low quartz (SiO$_2$), H in an interstitial position neighboring C substituting for Si, net spin moment: 1 μB for charge 0, 0 μB for charge -1, metastable defect configuration for charge -1 by DD-r2SCAN (remark: it has rearranged away from the named sites; one charge is never the lowest (negative U); such values missed their lab check) => vertical emission energy if radiative (electron capture at charge 0) 0.32 eV, vertical photoionization energy (electron release from charge -1) 4.64 eV, vertical emission energy if radiative (hole capture at charge -1) 5.94 eV, vertical photoionization energy (hole release from charge 0) 10.26 eV